With r2SCAN meta-GGA, we obtain for the (211) face of Ti4CuAl11 (space group I4/mmm) a specific surface energy of 1.68 J m⁻².
Calculations on the (001) face of NiIn3 (space group I4/mmm) (spin-unpolarized) with RPBE yield a specific surface energy of 0.29 J m⁻².
Calculations on the (101) face of NaGaSe2 (space group I-42d) with r2SCAN meta-GGA yield a specific surface energy of 0.39 J m⁻².
Calculations on the (4-3-11) surface of ScTi6Ru7 (space group R-3) with r2SCAN meta-GGA yield a specific surface energy of 2.96 J m⁻².
With r2SCAN meta-GGA, we obtain for the (0001) face of LiIrCuZn3 (space group P3m1) a specific surface energy of 1.21 J m⁻².
With r2SCAN+rVV10, we obtain for the (201) face of Rh2IrS4 (space group C2/m) a specific surface energy of 0.93 J m⁻².
With r2SCAN+rVV10, we obtain for the (210) surface of Ca3NF3 (space group Pm-3m) a specific surface energy of 1.03 J m⁻².
Calculations on the (110) face of NaSr5Zn6O12 (space group P2_1) with r2SCAN meta-GGA yield a specific surface energy of 0.87 J m⁻².
With r2SCAN meta-GGA, we obtain for the (001) surface of Mn2Co2Al (space group I4/mmm) a specific surface energy of 1.48 J m⁻².
Calculations on the (21-30) surface of Th4Co17Ir3 (space group P-62m) with r2SCAN meta-GGA yield a specific surface energy of 1.99 J m⁻².
Calculations on the (110) face of alpha-PbO2-type tin dioxide with r2SCAN+rVV10 yield a specific surface energy of 1.72 J m⁻².
With r2SCAN meta-GGA, we obtain for the (116) face of Be11RhSe12 (space group C2) a specific surface energy of 0.32 J m⁻².
Calculations on the (20-1) face of Y2Ti2Si2O11 (space group P2_1/c) with r2SCAN meta-GGA yield a specific surface energy of 0.89 J m⁻².
Calculations on the (111) surface of Cs8K4La4H3F21 (space group P-1) with r2SCAN meta-GGA yield a specific surface energy of 0.25 J m⁻².
With r2SCAN meta-GGA, we obtain for the (10-11) face of LaCo2Al9 (space group P6/mmm) (remark: perhaps lowered by a distortion) a specific surface energy of 0.86 J m⁻².
With r2SCAN meta-GGA, we obtain for the (110) face of Cu27Se16 (space group Pmm2) a specific surface energy of 0.40 J m⁻².
Calculations on the (20-25) face of Y4AgSi3As2 (space group R-3m) with r2SCAN meta-GGA yield a specific surface energy of 0.93 J m⁻².
With r2SCAN meta-GGA, we obtain for the (121) surface of Ag2SiSe3 (space group Imm2) (remark: perhaps lowered by a distortion) a specific surface energy of 0.23 J m⁻².
Calculations on the (114) surface of Ta3B4 (space group Immm) with r2SCAN meta-GGA yield a specific surface energy of 3.07 J m⁻².
With r2SCAN+rVV10, we obtain for the (0001) face of CsCu3O2 (space group P-3m1) a specific surface energy of 0.39 J m⁻².
With r2SCAN+rVV10, we obtain for the (10-13) face of Cs2O (cesium oxide) (space group P-3m1) a specific surface energy of 0.21 J m⁻².
With r2SCAN+rVV10, we obtain for the (102) face of SbSBr (antimony sulfobromide) (space group Pnma) a specific surface energy of 0.26 J m⁻².
With r2SCAN meta-GGA, we obtain for the (20-21) face of ZrPd3 (space group P6_3/mmc) a specific surface energy of 1.92 J m⁻².
Calculations on the (101) face of Ta7MoSi16 (space group P222) with r2SCAN meta-GGA yield a specific surface energy of 1.76 J m⁻².